Formula, System, Functional, Remark, Result
perovskite PbTiO3, "(110) film at +2% biaxial strain, space group P1, pseudocubic axes a ≤ b", DFT-LDA, not checked against measurements; one mode may be slightly unstable, mean polar displacement of Ti along a 0.058 Å; mean polar displacement of Ti along b 0.194 Å; mean polar displacement of Ti along c 0.179 Å
amorphous phase of InGaZnO4, "reaction Ga-O + NH3 → Ga-NH2 + H-O of one molecule with one Ga-O bond, one bond selected for low product energy, r = 1.85 Å, CN(attacked Ga) = 5 O, CN(leaving O) = 1 Ga + 2 In, angles to the bond at the leaving atom 97° and 150°", PBE0-D3(BJ) on r²SCAN+rVV10 geometries, "barely checked against measurements; a learned potential made the glass; other bonds change too; probably about 0.2 eV too low, to judge by coupled cluster on molecules; the search is unsure in glasses with a metal; includes the molecule's move from another atom, where it may react more easily; the attacked bond doesn't fully break", activation barrier (from the molecule's lowest state beside the bond) 1.49 eV
amorphous GaZnO_x (Ga/Zn = 2/1), "Ga atom (bonded to 4 O; 3.07 Å from the defect) at interstitial H (charge -1; as a hydroxyl; nearest metals Ga at 2.4 Å, Ga at 2.4 Å, Ga at 2.7 Å, Zn at 2.8 Å and Ga at 3.1 Å)", HSE06 on r²SCAN geometries, such values missed their lab check; a learned potential made the glass; metals trap two of the electrons; includes a lasting rearrangement of the glass, quadrupole coupling C_Q of ⁷¹Ga -7.5 MHz
α-cristobalite SiO2(101) surface with 4.9 single silanol groups per nm², "band of the C-C stretch of CH bonded to two C and Hf (the lower in wavenumber of 2 such; one mode per cell) at the reacting site before the step O-Hf(C5H5)(NMe2)(OH)* + H2O → O-Hf(C5H5)(OH)2* + HNMe2 (earlier: HfCp(NMe2)3 binds at O-H and loses NMe2 as HNMe2, then H2O replaces the grafted group's NMe2 with OH, releasing HNMe2), cell area 1.6 nm²", DFT (PBEsol), not checked against measurements, "infrared intensity (per cell, field normal to the surface) 0.2 km/mol"
Si on N's site with added H near the interface of Si3N4 on the polar faces of GaN, "distance from interface 1 3.9 Å, within GaN, (0001) Ga-face in contact with Si3N4", HSE06 hybrid DFT, one site in one model; includes a wider rearrangement of the stack; its depth differs with its charge; not checked against measurements, passivation reaction energy (negative if exothermic) exchanging atoms with H2 molecules (Fermi level at mid-gap of GaN) 0.79 eV
gas-phase dissociative ionization e⁻ + Co(CO)2(NO)(SMe2) → Co(CO)2(SMe2) + NO⁺ + 2 e⁻, -, B2GP-PLYP-D3(BJ)//ωB97X-D3(BJ), not checked against measurements; spin-contaminated, thermochemical threshold energy at 0 K 11.29 eV
isolated Mo adatom on C11b-phase MoSi2(112) with Si surface termination, "as-cleaved surface cell kept, top atoms shifted to the lowest minimum found", PBEsol + transition-state theory with r²SCAN vibrations, the same calculation in r2SCAN missed its lab check on pure metals' adatoms; a lower path may exist; may depend on the cell's size; uses lower magnetic states in which it wasn't relaxed; this form of the face wouldn't be stable in equilibrium; may not be converged with the cell's size, "log10 of the surface mass-transport diffusivity δD in cm³/s at 100 °C (across [11-1], stoichiometric crystal) -58.8; log10 of the surface mass-transport diffusivity δD in cm³/s at 300 °C (across [11-1], stoichiometric crystal) -41.1; log10 of the surface mass-transport diffusivity δD in cm³/s at 400 °C (across [11-1], stoichiometric crystal) -36.2"
"V-doped ZnO (P63mc, 2.78% of Zn sites substituted, 1.2×10²¹ cm⁻³)", "neutral dopants on a regular lattice, r2SCAN cell of the dopant-free crystal, SOC off", LAK on r²SCAN geometries, not checked against measurements, Fermi level above the conduction band edge (undoped host with as many electrons in jellium) 1.185 eV